With DFT-r2SCAN, we obtain for ScHf$_4$Zn$_5$ [P4/mmm] an elastic constant (C11) of 148 GPa, an elastic constant (C12) of 98.4 GPa, an elastic constant (C13) of 98.5 GPa, an elastic constant (C33) of 148 GPa, an elastic constant (C44) of 85.6 GPa and an elastic constant (C66) of 86.4 GPa.